* TaW3Cu2 in Cmmm: EAM (force field) (remark: doubtful: it relaxed to a cell whose proportions differ from the given one's by over 8%) volume 15.4 Å³ per atom
* CoNi3Si4 in Pmc21, biaxial ε_∥ = -1.5%, (001) plane: GFN1-xTB (tight binding) (remark: doubtful: it relaxed to a cell whose proportions differ from the given one's by over 8%) volume 13.1 Å³ per atom